Simulation summary

formula  space group  theory  remark  energy of mixing from As2Te3 and As2S3 in the C2/m structure [meV/atom]
As4Te3S3  Cm  TPSSh  doubtful: it includes the strain energy of another functional's geometry  13.81